| formula | system | theory | remark | result |
|---|---|---|---|---|
| ZrIr3/GaAs(001) Schottky junction | - | r2SCAN | - | interfacial energy 0.34 J/m2 |
| AlInAs2(100) [zincblende (110)] covered by cubic CuI(110), coincidence cell 3 | - | r2SCAN+rVV10 with HSE06 band edges | this method missed its lab check | VBO (CuI relative to AlInAs2) 0.29 eV; CBO (CuI relative to AlInAs2) 1.45 eV |
| tetragonal ZrO2(100)/Ca3Ti2O7(100) junction | - | r2SCAN+rVV10 | - | work of separation W_sep 1.37 J/m2; minimum atom–atom distance between film and substrate 2.08 Å; interface dipole barrier 2.22 eV |
| crystalline Au3Cu on amorphous Al2O3 with 7 O/nm² between them | - | r2SCAN | a learned potential made the glass | metal work function after separation from the dielectric 5.936 eV; unrelaxed W_sep 1.882 J/m2 |
| KYS2(10-14) covered by Sr2In2O5(100) | - | r2SCAN+rVV10 with HSE06 band edges | - | VBO (Sr2In2O5 relative to KYS2) -0.28 eV; CBO (Sr2In2O5 relative to KYS2) -1.23 eV |
| A-type sesquioxide-structured La2O3(0001) covered by Rh(001) | - | r2SCAN+rVV10 | this method failed a lab check: a work of adhesion's change between two substrates | work of separation W_sep 1.63 J/m2; work of adhesion Wad (at most 2γ_metal) 1.63 J/m2; θc 118 ° |
| NiB(010)/Na2Te(110) junction | - | r2SCAN+rVV10 | this method failed a lab check: work of separation | work of separation W_sep 0.76 J/m2 |
| SiB3(110)/Ca4P2O(110) junction | - | r2SCAN+rVV10 | - | work of separation W_sep 1.68 J/m2; minimum atom–atom distance between film and substrate 1.45 Å; interface dipole barrier 2.40 eV |
| LuNiSb(110) covered by AlNbO4(110) | - | r2SCAN+rVV10 with HSE06 band edges | - | VBO (AlNbO4 relative to LuNiSb) -4.30 eV; CBO (AlNbO4 relative to LuNiSb) 0.47 eV |
| crystalline W3HfC4/amorphous HfSiO4 interface, interfacial oxygen 2 nm⁻² | - | r2SCAN | a learned potential made the glass; this method failed its lab check | EWF 5.185 eV |
| TiIr3(100)/Ba2PdF6(100) junction | - | r2SCAN+rVV10 | this method failed a lab check: work of separation | work of separation W_sep 1.48 J/m2 |
| AgInSe2(110) covered by cubic C(110) | - | r2SCAN+rVV10 with HSE06 band edges | - | VBO (C relative to AgInSe2) -0.42 eV; CBO (C relative to AgInSe2) 4.01 eV |
| MnP-structured PtSi(111) covered by Au(111) | - | r2SCAN+rVV10 | - | work of separation W_sep 2.44 J/m2; work of adhesion Wad (at most 2γ_metal) 2.44 J/m2; vertical distance across the interface 1.73 Å |
| Fe3C(010)/tetragonal GeO2(101) junction | - | r2SCAN+rVV10 | this method failed a lab check: work of separation | work of separation W_sep 3.13 J/m2 |
| ZrGa2/diamond(111) Schottky junction | - | r2SCAN with HSE06 band edges | this method failed its lab check | Schottky barrier to the conduction band 3.98 eV; Schottky barrier to the valence band 1.32 eV |
| YPd3/c-BN(001) Schottky junction | - | r2SCAN with HSE06 band edges | this method failed its lab check | Schottky barrier to the conduction band 4.34 eV; Schottky barrier to the valence band 1.44 eV |
| In in place of Ge or Si at the interface of Si0.5Ge0.5 on Si(110) | 0.6×10¹⁴ per cm² | r2SCAN | the alloy is an ordered stand-in | E_seg (from bulk Si) -0.20 eV; energy of segregation to the interface from within Si0.5Ge0.5 0.02 eV |
| bilayer Sb4Te3Se3 | - | r2SCAN+rVV10 | this method failed a lab check: work of separation | ideal work of separation 0.306 J/m2 |
| Ta2AlC(0001)/MgO(100) junction | - | r2SCAN+rVV10 | this method failed a lab check: work of separation | work of separation W_sep 0.89 J/m2 |
| ZnGa2O4(110)/TiNiSn(110) junction | - | r2SCAN+rVV10 | - | work of separation W_sep 2.50 J/m2; minimum atom–atom distance between film and substrate 1.82 Å; interface dipole barrier 0.84 eV |
| bilayer with ZrSSe on top of In2Se3-up | - | HSE06 with r2SCAN's spin-orbit shift | - | computed Eg(In2Se3-up) 1.504 eV; computed Eg(ZrSSe) 1.376 eV |
| NiGe(001) contact to Ge(001) with sulfur substituted for germanium at the interface | 2D concentration of 1.03×10¹⁴ atoms per cm² | r2SCAN | the contact is strongly strained; the reference site may not be converged; an idealized interface; this method failed its lab check | E_seg (from bulk Ge) -2.15 eV; energy of segregation to the interface from within NiGe -0.90 eV; solute partitioning energy from germanium into NiGe -1.26 eV |
| rhombohedral Al2O3(01-12) covered by MgNb2O6(010) | - | r2SCAN+rVV10 with HSE06 band edges | - | VBO (MgNb2O6 relative to Al2O3) -0.66 eV; CBO (MgNb2O6 relative to Al2O3) -3.67 eV |
| amorphous Ta0.7Ho0.3O2.2 on GaN | - | r2SCAN with hybrid band edges | a learned potential made the glass; this method failed a lab check: barrier for electrons; 4f levels left out | conduction-band offset ΔEc (barrier for electrons) 1.377 eV |
| Nb3Pt/amorphous HfSiO4 interface | - | r2SCAN | a learned potential made the glass | metal work function after separation from the dielectric 3.931 eV; unrelaxed W_sep 1.762 J/m2 |
| InN(10-10) covered by MgGeN2(010) | - | r2SCAN+rVV10 with HSE06 band edges | - | VBO (MgGeN2 relative to InN) -1.33 eV; CBO (MgGeN2 relative to InN) 2.15 eV |
| NiSi2(110)/Si(110) interface with interstitial O | 2D concentration of 1.59×10¹⁴ atoms per cm² | HSE06 | an idealized interface; the same calculation in r2SCAN failed its lab check | electron barrier height 0.40 eV; Schottky barrier height for holes 0.75 eV |
| Lu(0001)/cubic ZrO2(111) junction | - | r2SCAN+rVV10 | - | minimum atom–atom distance between film and substrate 2.10 Å; interface dipole barrier 0.08 eV |
| CrBr3(0001)/Mg2Ge(110) junction | - | r2SCAN+rVV10 | - | work of separation W_sep 0.33 J/m2; minimum atom–atom distance between film and substrate 2.86 Å; interface dipole barrier 1.09 eV |
| Fm-3m ZrO2(111), distorted by relaxation, on Fm-3m Pt(111), which rearranged | - | r2SCAN+rVV10 | it rests on a soft mode; this method missed its lab check | out-of-plane static dielectric constant of the film 44.8 |
| (212)-oriented NiSi contact on (001)-oriented silicon, with arsenic substituted for silicon at the interface | 2D concentration of 1.69×10¹⁴ atoms per cm² | r2SCAN | a nearly equal site gives another shift; an idealized interface; this method failed its lab check | electron barrier height 0.26 eV; Schottky barrier height for holes 0.52 eV |
| Fm-3m LuS(100) on Pnna GeAsSe(001) | - | r2SCAN+rVV10 | this method failed a lab check: work of separation | work of separation W_sep 0.88 J/m2 |